{"formula": "InCrTe₄", "sg": "P2/m", "case": "uniaxially strained by -4.5% along [010]", "xc": "DFT (PBEsol)", "magnetization M [μB per atom]": 0.00}
{"formula": "manganese hexafluorotitanate (MnTiF₆)", "sg": "Fm-3m", "xc": "DFT (r2SCAN)", "magnetization M [μB per atom]": 0.62}
{"formula": "Al₂Mn₃B₂", "sg": "Cmmm", "case": "AFM, alternating (001) planes", "xc": "DFT (r2SCAN)", "magnetization M [μB per atom]": 0.00}
{"formula": "MnF3", "sg": "Pm-3m", "case": "spins alternating (001) planes", "xc": "DFT (PBEsol)", "magnetization M [μB per atom]": 0.00}
{"formula": "Pt₃Co₄", "sg": "I4/mmm", "xc": "LDA (VWN)", "magnetization M [μB per atom]": 1.12}
{"formula": "SnCrMn₂S₆", "sg": "R3", "xc": "DFT (PBEsol)", "magnetization M [μB per atom]": 0.96}
{"formula": "Mn2CoGa3", "sg": "P4/mmm", "xc": "DFT (PBEsol)", "magnetization M [μB per atom]": 0.00}
{"formula": "Ni₄Co₄N", "sg": "I4/mmm", "case": "uniaxially strained by +3.6% along [001]", "xc": "DFT (PBEsol)", "magnetization M [μB per atom]": 0.84}